First-principles data

PBEsol gives CrMoN3F3 (space group #8) an E_form of -0.99 eV per atom.

r2SCAN gives Hf2ZrNbO8 (space group #65) an E_form of -3.53 eV per atom.

PBE predicts that L12 Fe3Ge has an E_form of -0.10 eV per atom.

PBE gives HfZr2NbO8 (space group Pmm2) (remark: doubtful: it includes the strain energy of another functional's geometry) an E_form of -3.30 eV per atom.